Calculated properties

amorphous HfO2 with 6.7 OH per 100 Å² of surface, reaction imidazole → N2C3H3* + H* (by N-H scission), 1.19 nm² cell, gas at 10 Pa by transition-state theory on ωB97M-V//r2SCAN+rVV10 (remark: r2SCAN+rVV10 missed its lab check on sticking probabilities; one patch of a glass that a learned potential made; the product can fall back, so it assumes a further step that takes 1 s; with estimated vibrations) -> log10(r_net / s⁻¹) per site at 150 °C, competing reactions neglected -6.9, log10(r_net / s⁻¹) per site at 250 °C, competing reactions neglected -5.7, log10(r_net / s⁻¹) per site at 350 °C, competing reactions neglected -5.9, log10(r_net / s⁻¹) per site at 450 °C, competing reactions neglected -6.9
Si(100)-(2×1) with H-Si-Si-H surface dimers (one H per dimer atom), reaction Si-H* + AcOH → Si-OAc* + H2 (AcOH = acetic acid), 1.18 nm² cell, gas at 10 Pa by transition-state theory on optB88-vdW//r2SCAN+rVV10 (remark: r2SCAN+rVV10 missed its lab check on sticking probabilities) -> log10(r_net / s⁻¹) per site at 150 °C, competing reactions neglected -7.6, log10(r_net / s⁻¹) per site at 250 °C, competing reactions neglected -6.1, log10(r_net / s⁻¹) per site at 350 °C, competing reactions neglected -5.1, log10(r_net / s⁻¹) per site at 450 °C, competing reactions neglected -4.3
bare W(110), reaction [C6H5N]H* + Hf(OiPr)4 → [C6H5N]Hf(OiPr)3* + iPrOH (Hf(OiPr)4 = tetraisopropoxohafnium) at a full inhibitor layer of aniline (bound by aniline → C6H6N* + ½ H2; 2.0 per nm²), 1.48 nm² cell, gas at 10 Pa by transition-state theory on rev-vdW-DF2//r2SCAN+rVV10 (remark: not checked against measurements; with estimated vibrations) -> log10(r_net / s⁻¹) per site at 150 °C, competing reactions neglected 4.1, log10(r_net / s⁻¹) per site at 250 °C, competing reactions neglected 3.6, log10(r_net / s⁻¹) per site at 350 °C, competing reactions neglected 2.2
amorphous Si3N4 with 4.3 NH2 and 4.3 NH per nm², reaction Mo(CO)6 → MoC6O6(NH2)* (in which the surface's Si-N bond parts, with what it took from the surface in brackets) at a full inhibitor layer of butyltrihydroxysilane (bound by Si(nBu)(OH)3 + NH2* → SiC4H11O3* + NH3; 3.4 per nm²), less one molecule per cell,, 1.16 nm² cell, gas at 10 Pa by transition-state theory on optB88-vdW//r2SCAN+rVV10 (remark: not checked against measurements; its edge-sharing tetrahedra may be unusually reactive; one patch of a glass that a learned potential made; the product can fall back, so it assumes a further step that takes 1 s; the reference layer relaxed to a lower form; the slab has a lower form; with estimated vibrations) -> log10(r_net / s⁻¹) per site at 150 °C, competing reactions neglected -16.0, log10(r_net / s⁻¹) per site at 250 °C, competing reactions neglected -15.3, log10(r_net / s⁻¹) per site at 350 °C, competing reactions neglected -15.0
amorphous MoO3 with 4.1 OH per nm² (a model of molybdenum's native oxide), reaction Ru(acac)2(CO)2 → Ru(acac)2(CO)* + CO (Ru(acac)2(CO)2 = bis(acetylacetonato)dicarbonylruthenium), 1.46 nm² cell, gas at 10 Pa by transition-state theory on HSE06-D3(BJ)//r2SCAN+rVV10 (remark: r2SCAN+rVV10 missed its lab check on sticking probabilities; an upper limit; from a constrained structure, not a true saddle; its electronic state is in doubt; one patch of a glass that a learned potential made; with estimated vibrations) -> log10(r_net / s⁻¹) per site at 150 °C, competing reactions neglected -11.8, log10(r_net / s⁻¹) per site at 250 °C, competing reactions neglected -10.4, log10(r_net / s⁻¹) per site at 350 °C, competing reactions neglected -9.5, log10(r_net / s⁻¹) per site at 450 °C, competing reactions neglected -8.7
methylated amorphous SiO2 with 2.8 × 10¹⁴ Si-CH3/cm² and 1.4 × 10¹⁴ OH/cm² (SiOCH model), reaction OH* + ethanedithiol → C2H5S2* + H2O (ethanedithiol = 1,2-ethanedithiol), 1.45 nm² cell, gas at 10 Pa by transition-state theory on rev-vdW-DF2//r2SCAN+rVV10 (remark: this method missed its lab check on sticking probabilities; a lower path may exist; one patch of a glass that a learned potential made; the slab may have a lower form; with estimated vibrations) -> log10(r_net / s⁻¹) per site at 150 °C, competing reactions neglected -11.8, log10(r_net / s⁻¹) per site at 250 °C, competing reactions neglected -9.6, log10(r_net / s⁻¹) per site at 350 °C, competing reactions neglected -8.1, log10(r_net / s⁻¹) per site at 450 °C, competing reactions neglected -7.0
clean TiN(100) surface, reaction SiMe3(OMe) → SiMe3* + OMe* (SiMe3(OMe) = methoxytrimethylsilane), 1.16 nm² cell, gas at 10 Pa by transition-state theory on rev-vdW-DF2//r2SCAN+rVV10 (remark: this method missed its lab check on sticking probabilities; a higher saddle may lie on the way; no saddle was found; the path is probably at a poor site; the product can fall back, so it assumes a further step that takes 1 s) -> log10(r_net / s⁻¹) per site at 150 °C, competing reactions neglected -9.1, log10(r_net / s⁻¹) per site at 250 °C, competing reactions neglected -10.2, log10(r_net / s⁻¹) per site at 350 °C, competing reactions neglected -10.9, log10(r_net / s⁻¹) per site at 450 °C, competing reactions neglected -11.4
amorphous Ta2O5 with 4.7 OH per 100 Å² of surface, reaction O-H* + MoCl5 → O-MoCl4* + HCl at a full inhibitor layer of bis(dimethylamino)dimethylsilane (bound by SiMe2(NMe2)2 + H* → SiC4H12N* + C2H7N; 3.1 per nm²), less one molecule per cell,, 1.27 nm² cell, gas at 10 Pa by transition-state theory on r2SCAN+rVV10 (remark: not checked against measurements; an unconfirmed saddle; one patch of a glass that a learned potential made; other bonds change too; the adsorbed precursor is ionized, so this holds only at about one per cell; the slab has a lower form; with estimated vibrations) -> log10(r_net / s⁻¹) per site at 250 °C, competing reactions neglected 4.1, log10(r_net / s⁻¹) per site at 400 °C, competing reactions neglected 3.7, log10(r_net / s⁻¹) per site at 550 °C, competing reactions neglected 3.0